Simulation summary

formula & symmetry & system & method & remark & calculated band gap [eV] & observed \\
\hline
MnFe₄Pt₃ & Pmm2 & - & HSE06 & not the ground state; doubtful: the cell isn't fully relaxed & 0.00 & - \\
LaBiO4 & C2/c & +1% uniaxial strain along [010], other dimensions held & r²SCAN & - & 1.37 & - \\
silicon carbide & P4̄m2 & - & M06-SX & - & 0.00 & SiC (α (wurtzite), P63mc): band gap = 3.3 eV (indirect) \\
MnPt₂ & Pnma & - & PBEsol+DMFT & - & 0.00 & - \\
cubic CsFeO₂ & - & - & r2SCAN+rVV10 & not the ground state & 0.75 & - \\
BaLuCuTe3 & Cmcm & - & B3PW91 & - & 1.65 & - \\
SnPbGe₂ & Pmc2₁ & - & BEEF-vdW & - & 0.00 & - \\
Ti2Sn3S4Se6 & P3m1 & - & HSE06+D3(BJ) & - & 0.50 & - \\
TiHgS₂ & R3̄m & same cell size and shape as ZrHgS₂ & HSE06 & - & 0.38 & - \\
Sn₂GeSi₅ & Amm2 & - & HSE12 & - & 1.09 & - \\
Cu2Pt & P-3m1 & - & WC & - & 0.00 & - \\
Si₅Ge₄Sn & Imm2 & uniaxial ε_[001] = +2.4%, ε_⊥ = 0 & GFN1-xTB (tight binding) & - & 0.22 & - \\